Calculated properties

## Hf2TiIrO8 (space group Cmm2), (010) surface, 10.1 Å film
SevenNet-0 (machine-learned potential) results
surface energy γ: 0.8 J/m^2

## ZnAlSbTe (space group Cm)
DFT-HSE06 results
mean atomic volume: 29 A^3/atom

## BaSrRhGe (space group R3m, #160), substitutional Ca impurity at the Sr site (Ca(Sr)), 1 out of 7
DFT-r2SCAN results
substitution energy E_sub: 0.0 eV

## HfPd4Zn5(110) surface (space group P4/mmm, #123), 8.7 Å slab
DFT (LDA) results
remark: doubtful: it includes the strain energy of another functional's geometry
surface energy γ: 1.9 J/m^2

## BaAl2Te4(101) surface (space group P4/nbm, #125), 13.1 Å slab
DFT-HSE06 results
ionization energy: 5.8 eV

## Na2MgAlF7 (space group Imma), S substituting for F (next to 1 Al), 1 in 28
DFT-r2SCAN results
substitution energy E_sub: 6.0 eV

## LaCoSb2(100) surface (space group P4/nmm, #129), 6.5 Å slab
PBEsol+DMFT results
calculated band-gap energy: 0.0 eV

## Sc3RuAl3Sn2 (space group P-62m, #189)
DFT-r2SCAN results
a-axis length: 6.975 Å
length of lattice vector c: 4.183 Å
density ρ: 5.223 g/cm^3
mean nearest-neighbour (NN) spacing: 2.694 Å
closest atom–atom distance: 2.605 Å

## InPbClI2, Te substituting for I in a sheet, 25% Te
TASK results
largest local spin magnetic moment μ_spin: 0.260 μB

## KICl2 (potassium dichloroiodate) (space group C2/c, #15), (001) surface, 13.0 Å slab
sX-LDA results
ionization energy: 7.0 eV

## Mg2GaGe(010) surface (space group P21/m, #11), 4.0 Å slab
DFT-r2SCAN results
mean nearest-neighbour (NN) spacing: 2.671 Å
geometric slab thickness excluding atomic radii: 3.092 Å
closest atom–atom distance: 2.619 Å

## BaPd2Ge (space group R-3m), (11-20) surface, 6.5 Å film
DFT-PBEsol results
surface energy γ: 0.9 J/m^2

## NiAgCu12Ge2 (space group Imm2, #44)
DFT-PBEsol results
formation energy from the elements: 0.0 eV/atom

## V2Mo2Ge3Si5 (space group Amm2, #38), substitutional W impurity at the vanadium site (W(V)) (next to 3 Ge and 7 Si), 1 out of 6
r2SCAN+rVV10 results
density of electronic states g(E) within roughly 0.4 eV on either side of the Fermi level: 0.316 states/eV per atom

## Hf4RuZn3(110) surface (space group P4/mmm, #123), 9.2 Å slab
PET-OMAD-S (machine-learned potential) results
surface energy γ: 1.9 J/m^2

## Hf2ZrS3Se3 (space group P31m, #157), two-dimensional crystal, 1 monolayer
optB86b-vdW results
remark: doubtful: it includes the strain energy of another functional's geometry
formation energy from the elements: -1.5 eV/atom

## Ti2Ir2CoCuAl2 (space group P-4m2, #115), neutral Co on the Ir site (Co(Ir)) (site 1 of 2), 32 atoms per supercell, pure elements as reference
PET-OMat-S (machine-learned potential) results
defect formation enthalpy ΔHf: 0.9 eV

## beta-lithium orthotantalate (space group C2/c, #15), substitutional Ru impurity at the Ta site (Ru(Ta)), 1 out of 4
optB88-vdW results
total magnetization of the cell: 3.001 μB
largest local spin magnetic moment μ_spin: 1.891 μB

## ScNi7 (space group P-6m2, #187), neutral vacant Ni site (Va(Ni)) (site 2 of 3), supercell of 24 atoms
DFT-r2SCAN results
density of electronic states g(E) within roughly 0.4 eV on either side of the Fermi level: 1.063 states/eV per atom
near-EF spin polarization: -61.83 %
total magnetization of the cell: 8.941 μB
largest local spin magnetic moment μ_spin: 0.641 μB

## Rb2Li2ZrTe4 (space group C2, #5)
M11 results
calculated largest Eg near the Fermi energy: 7.056 eV
calculated energy separation between the highest filled and lowest empty states: 7.056 eV

## KGeF3, (100)-oriented film, ca. 14 Å thick, in the ordered crystal's own setting, outermost K sites occupied by Na
HISS results
EA: 2.2 eV

## In2MnZr2S6 (space group C2/m), neutral Cu interstitial, 33-atom cell, from the pure elements
r2SCAN+rVV10 results
remark: not the ground state; doubtful: it includes the strain energy of another functional's geometry
defect formation enthalpy ΔHf: 1.0 eV

## CoPtNi2SiGe (space group Imm2, #44)
DFT-PBEsol results
density of electronic states g(E) within roughly 0.4 eV on either side of the Fermi level: 0.736 states/eV per atom
energy relative to the composition-weighted average of CoPtNi2Ge2 and CoPtNi2Si2 in their P4mm forms: 6.579 meV/atom

## Sc6As5Se (space group C2/m, #12)
MACE-MPA-0 (machine-learned potential) results
modulus of rigidity (Hill average): 58.54 GPa
modulus of elasticity (Hill average): 141.2 GPa
polycrystalline Poisson's ratio ν (Hill average): 0.206
longitudinal wave speed cL in a polycrystal: 5.711 km s⁻¹
transverse sound velocity vt of the polycrystalline aggregate: 3.474 km s⁻¹
elastic Debye temperature θD: 416.6 K